DFT results

- InGaZnO4 (amorphous, low density, 5.53 g/cm³), O atom (bonded to 1 In, 1 Ga and 2 Zn; 3.01 Å from the defect) at interstitial H (charge -1; as H on metal; nearest metals Zn at 1.7 Å, Zn at 1.9 Å, Zn at 2.1 Å, Ga at 2.7 Å and Zn at 2.7 Å): r2SCAN meta-GGA (remark: such values missed their lab check; a learned potential made the glass; usually not the lowest form at this charge) C_Q (e²qQ/h) of ¹⁷O 3.41 MHz, quadrupolar asymmetry parameter η_Q 0.39